DFT results

With r²SCAN, we obtain for a Pd$_{3}$In(110) slab (space group Pm$\bar{3}$m) (terminated by a half-occupied layer of Pd over PdIn) an E$_{vac}$ − E$_{F}$ of 4.52 eV.
Calculations on the (011) surface of Sc4ZrN5 (space group Immm) (ending in Sc over N, Sc, N, Sc, N and Sc) with r²SCAN yield an E$_{vac}$ − E$_{F}$ of 3.19 eV.
With r²SCAN, we obtain for a cubic Sc$_{3}$In(100) slab (terminated by 2 Sc over ScIn) an E$_{vac}$ − E$_{F}$ of 3.63 eV.
Calculations on the (100) surface of Nb5Ga3 (space group I4/mcm) (ending in Nb over Ga) with r²SCAN yield an E$_{vac}$ − E$_{F}$ of 3.53 eV.
With r²SCAN, we obtain for the (111) surface of Ca2AgSi3 (space group Fmmm) (ending in AgSi over 2 Ca) an E$_{vac}$ − E$_{F}$ of 3.42 eV.
Calculations on a HfNb$_{2}$C$_{2}$(001) slab (space group Immm) (terminated by a half-occupied layer of Hf over C) with r²SCAN yield an E$_{vac}$ − E$_{F}$ of 2.77 eV.
Calculations on a LaMo$_{6}$Se$_{4}$S$_{4}$(001) slab (space group P1) (terminated by a half-occupied layer of La over Se and MoSeS) with r²SCAN yield an E$_{vac}$ − E$_{F}$ of 4.60 eV.
With r²SCAN, we obtain for the (001) surface of RuGa3 (space group P42/mnm) (ending in half a plane of Ga over Ga) an E$_{vac}$ − E$_{F}$ of 4.41 eV.
With r²SCAN, we obtain for a ScRuSn(103) slab (space group I4/mmm) (terminated by Sn over Ru) an E$_{vac}$ − E$_{F}$ of 4.22 eV.
With r2SCAN+rVV10, we obtain for a La$_{5}$AuSe$_{4}$(001) slab (space group Immm) (terminated by a half-occupied layer of LaSe over LaSe and LaAu) an E$_{vac}$ − E$_{F}$ of 2.48 eV.
Calculations on an Au$_{2}$PdIn(001) slab (space group P4/mmm) (terminated by PdIn over 2 Au) with r²SCAN yield an E$_{vac}$ − E$_{F}$ of 4.38 eV.
Calculations on a Si$_{3}$C(001) slab (space group P$\bar{4}$m2) (terminated by Si over C) with r²SCAN yield an E$_{vac}$ − E$_{F}$ of 4.67 eV.